Crystal  Case  Theory  Remark  C_Q(¹⁷O) [MHz]
amorphous InGaZnO4  O atom (bonded to 2 Ga and 2 Zn; 3.11 Å from the defect) at an O vacancy holding two H (charge +2; as one H on metal and a hydroxyl; the missing O was bonded to 2 In, 1 Ga and 1 Zn; nearest metals Ga at 2.0 Å, In at 2.2 Å, Zn at 2.5 Å, In at 2.5 Å and Zn at 3.2 Å)  LAK on r2SCAN geometries  such values missed their lab check; a learned potential made the glass  -2.03